At the PBEsol + Landauer transport level, N at the Σ = 5 (310)[001] symmetric tilt grain boundary in bcc Mo (interstitial, 1.27 solute atoms per nm²) (remark: the same calculation in r2SCAN missed its lab check on pure metals' clean boundaries; may not be converged) shows a specific resistance added to the clean boundary's of 0.13 fΩ m², a specific resistance of 0.767 fΩ m², a mean electron reflection probability of 49.2 % and a Landauer conductance per area of 0.6423 ×10¹⁵ S/m².